formula, space group, case, method, remark, result
SrLa4Pt4, I4/m, "(100) surface, 9.5 Å film", r²SCAN, -, surface energy 0.72 J/m2
(010) monoclinic LaBiO2Se surface, "P21/m, monoclinic", 8.1 Å thick layer, HSE, -, surface energy 0.54 J/m2
GaAl4PAs4, Cm, -, GGA-PBEsol, -, bulk modulus 74 GPa
triclinic AlSeO4F, "P-1, triclinic", "neutral missing F atom, supercell size: 28 atoms", optPBE-vdW, "doubtful: the cell, or its vacuum, may be too small for this result", largest spin moment on one atom 0.264 μB